When Zn2PI (space group Pna21) is calculated with HSE06, the calculated least direct gap is 2.95 eV and the calculated band gap with spin-orbit coupling is 2.84 eV.